monoclinic Ce5Nb2O12 in C2/m, monoclinic; r2SCAN meta-GGA; mean free path above which phonons carry half of the heat at 300 K (Boltzmann transport, r²SCAN) 67.3 nm; four-phonon (4ph) share of scattering among the phonons responsible for heat transport at 300 K from the Peierls–Boltzmann equation in r2SCAN 3.8 %
cubic CuMn4GaS8 in F-43m, cubic; r2SCAN meta-GGA; mean free path above which phonons carry half of the heat at 300 K (Boltzmann transport, r²SCAN) 67.3 nm; four-phonon (4ph) share of scattering among the phonons responsible for heat transport at 300 K from the Peierls–Boltzmann equation in r2SCAN 7.0 %
barylite-1O (BaBe2Si2O7); r2SCAN meta-GGA; mean free path above which phonons carry half of the heat at 300 K (Boltzmann transport, r²SCAN) 21.0 nm; Tr(κ_L)/3 of the isotopically pure material at 300 K (BTE, r2SCAN functional) 5.85 W/(m K); four-phonon (4ph) share of scattering among the phonons responsible for heat transport at 300 K from the Peierls–Boltzmann equation in r2SCAN 6.0 %
rhombohedral GdBiO3 in R-3, rhombohedral; r2SCAN meta-GGA; mean free path above which phonons carry half of the heat at 300 K (Boltzmann transport, r²SCAN) 24.8 nm; four-phonon (4ph) share of scattering among the phonons responsible for heat transport at 300 K from the Peierls–Boltzmann equation in r2SCAN 9.9 %